DFT results

| compound | system | functional | remark | principal ¹⁷⁷Hf hyperfine value (smallest in size) [MHz] | principal ¹⁷⁷Hf hyperfine value (middle in size) [MHz] | principal ¹⁷⁷Hf hyperfine value (largest in size) [MHz] |
|---|---|---|---|---|---|---|
| baddeleyite-type HfO2 | Hf-site Ba neighboring an interstitial Li atom, charge 0, spin 1/2, about C1 symmetry, nucleus: Hf with 7 O at 2.02 to 2.22 Å, 2.17 Å from the atom with the most spin | DFT-HSE06 | this charge is never the stable one; the isotropic part lacks core polarization | -10.3 | -10.4 | -12.1 |